First-principles data

Compound	Symmetry	Theory	ΔH_f [eV per atom]
tetragonal CsMn4Cl9	I41/a, No. 88	r2SCAN+U+rVV10	-1.8
tetragonal BaRhAuSb2	P4/nmm, No. 129	r2SCAN+rVV10	-0.8
orthorhombic Pt6Zn5Al	Immm, No. 71	r²SCAN	-0.7
orthorhombic rubidium iron tetrafluoride	Pmmn, No. 59	r2SCAN+U	-2.8
Tl3Sc3HfSe8	R-3m	r2SCAN+rVV10	-1.5
orthorhombic SrIrCu3	Cmcm, No. 63	r²SCAN	0.0
trigonal LiAgRuBr6	P-31c, No. 163	r2SCAN+rVV10	-0.7
rhombohedral Sc3RhS6	R-3, No. 148	r²SCAN	-1.7
hexagonal SnNb3Se6	P63/mcm, No. 193	r²SCAN	-0.9
orthorhombic LiCrCl4	Imma, No. 74	r2SCAN+U	-1.6
tetragonal CsTl(SH)2	I4/m, No. 87	r2SCAN+rVV10	-0.6
orthorhombic Tb2Nb3Ge4	Pnma, No. 62	r²SCAN	-0.8